| Compound | Symmetry | System | Method | Result |
|---|---|---|---|---|
| O8Ru3Ti | Immm, No. 71 | neutral Ti vacancy defect, Ti-rich | r²SCAN | formation energy before geometry optimization 12.19 eV |
| BaZnGe | P63/mmc | neutral Ge vacancy, Ge-rich | r²SCAN | formation energy before geometry optimization 2.46 eV |
| Ag9CaIn2 | R-3m, No. 166 | neutral In vacancy defect, In-rich | r²SCAN | formation energy before geometry optimization 1.15 eV; change in total magnetic moment 0.0 μ_B |
| rhombohedral CuO2Sc | - | neutral Sc vacancy defect, Sc-rich | r²SCAN | formation energy before geometry optimization 12.57 eV; change in total magnetic moment 3 μ_B |
| CrSe2 | P-3m1 | neutral Se vacancy, Se-rich | r2SCAN+rVV10 | formation energy before geometry optimization 1.86 eV; change in total magnetic moment 0.2 μ_B |
| NiTi3S6 | R-3 | neutral S vacancy, S-rich | r²SCAN | formation energy before geometry optimization 3.51 eV |
| B2GeIr5Mg2 | P4/mbm, No. 127 | neutral Mg vacancy defect, Mg-rich | r²SCAN | formation energy before geometry optimization 2.73 eV; change in total magnetic moment 0.0 μ_B |
| BaLa2Te4 | Pnma, No. 62 | neutral Ba vacancy defect, Ba-rich | r2SCAN+rVV10 | formation energy before geometry optimization 6.33 eV; change in total magnetic moment 0.0 μ_B |
| Li2O2 | C2/m, No. 12 | neutral O vacancy defect, O-rich | r²SCAN | formation energy before geometry optimization 1.68 eV; change in total magnetic moment 0.0 μ_B |
| OsSbSe | P21/c, No. 14 | neutral Sb vacancy defect, Sb-rich | r²SCAN | formation energy before geometry optimization 4.46 eV; change in total magnetic moment 1 μ_B |
| chalcopyrite CuGaTe2 | I-42d, No. 122 | neutral Cu vacancy defect, Cu-rich | r2SCAN+rVV10 | formation energy before geometry optimization 0.31 eV |
| Mn2NbSe6 | C2/m, No. 12 | neutral Nb vacancy defect, Nb-rich | r2SCAN+rVV10 | formation energy before geometry optimization 4.68 eV; change in total magnetic moment -4.3 μ_B |
| Ge6Mn6Y | P6/mmm, No. 191 | neutral Mn vacancy defect, Mn-rich | r²SCAN | formation energy before geometry optimization 1.67 eV; change in total magnetic moment 0.2 μ_B |
| Ga4SnO8 | C2/m | neutral Ga vacancy, site 4i at 0.46 0 0.29, Ga-rich | r²SCAN | formation energy before geometry optimization 10.53 eV; change in total magnetic moment 1 μ_B |
| Co3IrSe4Th8 | R-3m, No. 166 | neutral Se vacancy defect, site 9e at 0.5 0 0, Se-rich | r2SCAN+rVV10 | formation energy before geometry optimization 4.54 eV; change in total magnetic moment 0.0 μ_B |
| NbFeGe | Amm2 | neutral Nb vacancy, site 2a at 0 0 0, Nb-rich | r²SCAN | formation energy before geometry optimization 2.39 eV; change in total magnetic moment 0.8 μ_B |
| InPd2 | Pnma, No. 62 | neutral Pd vacancy defect, site 4c at 0.16 0.25 0.57, Pd-rich | r²SCAN | formation energy before geometry optimization 1.19 eV; change in total magnetic moment 0.0 μ_B |
| Cu2Te3Ti | C2/m, No. 12 | neutral Te vacancy defect, site 4i at 0.42 0 0.64, Te-rich | r²SCAN | formation energy before geometry optimization 3.20 eV |
| Cu3(AsO4)2 | P-1 | neutral Cu vacancy, site 1a at 0 0 0, Cu-rich | r²SCAN | formation energy before geometry optimization 4.75 eV; change in total magnetic moment 1 μ_B |
| B2O9S2 | C2, No. 5 | neutral O vacancy defect, site 4c at 0.17 0.35 0.58, O-rich | r2SCAN+rVV10 | formation energy before geometry optimization 2.13 eV; change in total magnetic moment 0.0 μ_B |
| C15 TaCo2 | Fd-3m | neutral Co vacancy, Co-rich | r²SCAN | formation energy before geometry optimization 2.48 eV; change in total magnetic moment -1.3 μ_B |
| B5Ca3La3O15 | P63mc, No. 186 | neutral B vacancy defect, site 2a at 0 0 0.49, B-rich | r²SCAN | formation energy before geometry optimization 10.49 eV; change in total magnetic moment 1 μ_B |
| BaZn5 | Cmcm, No. 63 | neutral Ba vacancy defect, Ba-rich | r²SCAN | formation energy before geometry optimization 2.79 eV |
| wurtzite-stannite Cu2MgS4Si | - | neutral Cu vacancy defect, Cu-rich | r²SCAN | formation energy before geometry optimization 0.82 eV |
| ordered TiGe0.75Si0.25 | P21/m, No. 11 | neutral Ti vacancy defect, site 2e at 0.37 0.25 0.09, Ti-rich | r²SCAN | formation energy before geometry optimization 2.80 eV; change in total magnetic moment 0.0 μ_B |
| Cu3Ni | I4/mmm, No. 139 | neutral Cu vacancy defect, site 4d at 0 0.5 0.25, Cu-rich | r²SCAN | formation energy before geometry optimization 1.49 eV; change in total magnetic moment 0.0 μ_B |
| Ruddlesden–Popper O10Ru3Sr4 | Cmce, No. 64 | neutral Sr vacancy defect, site 8d at 0.3 0 0, Sr-rich | r²SCAN | formation energy before geometry optimization 6.55 eV; change in total magnetic moment 2 μ_B |
| Sc2GeN | R-3m | neutral Sc vacancy, Sc-rich | r²SCAN | formation energy before geometry optimization 4.37 eV; change in total magnetic moment 0.0 μ_B |
| EuHgSn | P63mc, No. 186 | neutral Hg vacancy defect, Hg-rich | r²SCAN | formation energy before geometry optimization 1.24 eV; change in total magnetic moment -1.1 μ_B |
| ordered CuGa0.5Al0.5O2 | P-3m1, No. 164 | neutral Ga vacancy defect, Ga-rich | r²SCAN | formation energy before geometry optimization 7.65 eV; change in total magnetic moment 3 μ_B |
| MgO6P2 | C2/c, No. 15 | neutral O vacancy defect, site 8f at 0.23 0.08 0.85, O-rich | r²SCAN | formation energy before geometry optimization 4.70 eV; change in total magnetic moment 0.0 μ_B |
| AlAu4 | P213, No. 198 | neutral Al vacancy defect, Al-rich | r²SCAN | formation energy before geometry optimization 1.90 eV |